First-principles data

rev-vdW-DF2 run on bare Si(001) slab with the (2×1) reconstruction, band of the symmetric Si-Cl stretch of Cl bonded to Si (one mode per cell) at the reacting site after the step SiH2Cl2(g) → SiHCl2* + H* (at neighbouring atoms of two dimers in one row (bare Ge and bare Ge)), in-plane cell area of 2.4 nm² (remark: the product may have lower forms) finished: mean length of the stretching bonds = 2.075 Å
HSE06-D3(BJ) run on α-cristobalite SiO2(101) surface with 4.9 NH2/nm², band of the symmetric N-H stretch of NH2 bonded to Si (4 modes per cell) at the reacting site after the step N-H* + HfCl4 → N-HfCl3* + HCl, in-plane cell area of 1.6 nm² (remark: one of several forms of this termination; the product may have lower forms) finished: mean length of the stretching bonds = 1.012 Å
PBEsol run on (0001) face of beta-Si3N4 carrying 6.0 NH2 sites and 6.0 NH sites per nm², band of the symmetric N-H stretch of hydrogen-bonded NH2 bonded to Si (one mode per cell) at the reacting site after the step N-H* + MoF6 → N-MoF5* + HF, in-plane cell area of 1.5 nm² (remark: the product may have lower forms) finished: mean length of the stretching bonds = 1.025 Å
rev-vdW-DF2 run on hydroxylated monoclinic HfO2(-111), with 2.3 terminal OH and 2.3 bridging OH per nm², band of the Hf-O stretch of OH bonded to Hf (one mode per cell) at the reacting site before the step O-H* + MoO2Cl2 → O-MoO2Cl* + HCl, 1.3 nm² cell finished: mean length of the stretching bonds = 2.050 Å